DFT results

crystal  case  theory  remark  principal ²⁹Si hyperfine value (smallest in size) [MHz]  principal ²⁹Si hyperfine value (middle in size) [MHz]  principal ²⁹Si hyperfine value (largest in size) [MHz]
4H-SiC  defect pair of a F-for-C substitution and a vanadium-for-Si substitution, 4H polytype, charge 0, spin 1, on the hexagonal site of Si and the quasi-cubic site of C, about Cs symmetry, nucleus: Si with 4 C at 1.85 to 1.91 Å, 3.07 Å from the atom with the most spin, mean of 2 alike  HSE06 hybrid DFT  the isotropic part lacks core polarization  -10.7  -11.1  -13.4
Si  Au_Si–Liᵢ pair, charge +1, spin 3/2, about C3v symmetry, nucleus: Si with 3 Si at 2.34 Å and 1 Au at 2.42 Å, 2.42 Å from the atom with the most spin  HSE06 hybrid DFT  the ground state is unsure; the isotropic part lacks core polarization  -0.08  -0.08  -32.5